Simulation summary

Formula	Symmetry	Method	Energy of mixing from CdSe and ZnSe in the P63mc structure [meV/atom]
Zn2CdSe3	Cmc21	WC	0.688